AlCuCa2O3S [P4/nmm], gap: HSE06, wavelength: 589, thickness: 500 / r2SCAN with independent particles and HSE06's gap, where absorption reaches 1 per μm / threshold energy hν for an absorption coefficient of 1 per micron 3.27 eV
TiFe8O14 [R3], gap: own, wavelength: 589, thickness: 500 / r2SCAN+U with independent particles and r2SCAN+U's gap, where absorption reaches 1 per μm (remark: by direct transitions alone, 0.18 eV above the indirect gap) / threshold energy hν for an absorption coefficient of 1 per micron 2.47 eV
Sn7HfMg7GeF48 [R3], gap: HSE06, wavelength: 589, thickness: 500 / r2SCAN with independent particles and HSE06's gap, where absorption reaches 1 per μm (remark: by direct transitions alone, 0.07 eV above the indirect gap) / threshold energy hν for an absorption coefficient of 1 per micron 4.86 eV
V2Cr2Tl3KCl10F2 [P1], gap: HSE06, wavelength: 589, thickness: 500 / r2SCAN with independent particles and HSE06's gap, where absorption reaches 1 per μm (remark: 1.32 eV above the gap) / threshold energy hν for an absorption coefficient of 1 per micron 4.17 eV
Ga32As8P23N [P-42m], gap: HSE06, wavelength: 589, thickness: 500 / r2SCAN with independent particles and HSE06's gap, where absorption reaches 1 per μm / threshold energy hν for an absorption coefficient of 1 per micron 1.82 eV
B2SeS [R3m], gap: HSE06, wavelength: 589, thickness: 500 / r2SCAN with independent particles and HSE06's gap, where absorption reaches 1 per μm (remark: by direct transitions alone, 1.45 eV above the indirect gap) / threshold energy hν for an absorption coefficient of 1 per micron 4.04 eV
CuCa3Sr3Li8P3N12 [P21], gap: HSE06, wavelength: 589, thickness: 500 / r2SCAN with independent particles and HSE06's gap, where absorption reaches 1 per μm (remark: 0.42 eV above the gap) / threshold energy hν for an absorption coefficient of 1 per micron 3.60 eV
β-ZnB4O7, gap: G0W0, wavelength: 193, thickness: 500 / r2SCAN with independent particles and G0W0's gap, where absorption reaches 1 per μm (remark: by direct transitions alone, 0.75 eV above the indirect gap) / threshold energy hν for an absorption coefficient of 1 per micron 9.65 eV
Sn2PdCdO6 [Cmmm], gap: HSE06, wavelength: 589, thickness: 500 / r2SCAN+rVV10 with independent particles and HSE06's gap, where absorption reaches 1 per μm (remark: by direct transitions alone, 1.87 eV above the indirect gap) / threshold energy hν for an absorption coefficient of 1 per micron 3.19 eV
Sr2PtO4 [Pbca], gap: HSE06, wavelength: 589, thickness: 500 / r2SCAN with independent particles and HSE06's gap, where absorption reaches 1 per μm / threshold energy hν for an absorption coefficient of 1 per micron 2.24 eV
SnFe8Cs8Si15O48 [P1], gap: HSE06, wavelength: 589, thickness: 500 / r2SCAN+U with independent particles and HSE06's gap, where absorption reaches 1 per μm / threshold energy hν for an absorption coefficient of 1 per micron 4.84 eV
UY7Tl4Cl28 [P1], gap: HSE06, wavelength: 589, thickness: 500 / r2SCAN+rVV10 with independent particles and HSE06's gap, where absorption reaches 1 per μm / threshold energy hν for an absorption coefficient of 1 per micron 2.64 eV
Ga2Be6Cd27S35 [P1], gap: own, wavelength: 589, thickness: 500 / r2SCAN with independent particles and r2SCANh's gap, where absorption reaches 1 per μm (remark: by direct transitions alone, 0.18 eV above the indirect gap) / threshold energy hν for an absorption coefficient of 1 per micron 1.14 eV
WCu3KS4 [P21], gap: HSE06, wavelength: 589, thickness: 500 / r2SCAN with independent particles and HSE06's gap, where absorption reaches 1 per μm (remark: 0.96 eV above the gap) / threshold energy hν for an absorption coefficient of 1 per micron 1.87 eV
Al4ZnMgO8 [R-3m], gap: G0W0, wavelength: 193, thickness: 500 / r2SCAN with independent particles and G0W0's gap, where absorption reaches 1 per μm / threshold energy hν for an absorption coefficient of 1 per micron 7.62 eV
Sr3NaSiS3 [Pban], gap: HSE06, wavelength: 589, thickness: 500 / r2SCAN with independent particles and HSE06's gap, where absorption reaches 1 per μm (remark: by direct transitions alone, 0.25 eV above the indirect gap) / threshold energy hν for an absorption coefficient of 1 per micron 1.77 eV